[r2SCAN] CeIrAl4Ga2 [P4/mmm], at 6 GPa: a = 4.151 angstrom, lattice constant c = 8.057 angstrom, density = 6.933 g/cm3, mean distance to the closest neighbouring atom = 2.529 angstrom, shortest center-to-vertex distance in the Ce coordination polyhedron = 3.158 angstrom, largest Ce–ligand distance in the first coordination shell = 3.381 angstrom
[PBEsol] Co2PtCu4 [Imm2], on the lattice of Co2PtNi4: magnetic moment per atom = 0.48 Bohr magnetons per atom
[GFN1-xTB (tight binding)] In4BP5 [I-4m2]: elastic stiffness constant C44 = 21.87 GPa, isotropic Poisson ratio (VRH) = 0.368, Vickers hardness (empirical model) = 3.394 GPa, polycrystalline longitudinal sound velocity = 4.941 km/s, v_t (polycrystal) = 2.255 km/s, Debye temperature derived from elastic moduli = 264.2 K
[PET-OMat-S (machine-learned potential)] GaVO4 [Cmmm], on the lattice of GaTaO4: bulk modulus B_0 = 100 GPa
[MACE-MPA-0 (machine-learned potential)] Cd6ZnTe7 [R3m]: elastic stiffness constant C44 = 10.50 GPa, isotropic Poisson ratio (VRH) = 0.340, polycrystalline longitudinal sound velocity = 3.065 km/s, v_t (polycrystal) = 1.510 km/s, Debye temperature derived from elastic moduli = 153.2 K
[HSE06] ordered Sr0.5Ca0.5Ti2O5 [P1], -2% biaxial strain in the (100) plane: calculated lowest direct bandgap = 4.702 eV, E_strain = 6.762 meV per atom, mean biaxial stress (tension positive) = -4.011 GPa
[PBEsol+DMFT] Ti5Mo3C2N2 [C2]: calculated bandgap energy = 0.00 eV
[HSE06+D3] antimonselite (Sb2Se3), +3% shear strain between [001] and [010]: calculated lowest direct bandgap = 1.464 eV, directionally averaged hole effective mass (harmonic mean) = 0.677 m_0, E_strain = 1.814 meV per atom, shear stress = 0.700 GPa; vs experiment: unstrained Sb2Se3 (orthorhombic, Pnma): smallest direct gap = 1.17 eV (298 K)